Calculated properties

HSE06 on r²SCAN geometries predicts that a Zn atom (bonded to 4 O; 2.50 Å from the defect) at an O vacancy (charge +2; the missing O was bonded to 1 In and 2 Zn; nearest metals Zn at 2.2 Å, In at 2.2 Å, Zn at 2.2 Å, Zn at 2.5 Å and Zn at 2.8 Å) in a-InZnO (In:Zn = 1:3) (remark: such values missed their lab check; a learned potential made the glass) has a nuclear quadrupole coupling constant C_Q of ⁶⁷Zn of 17.5 MHz.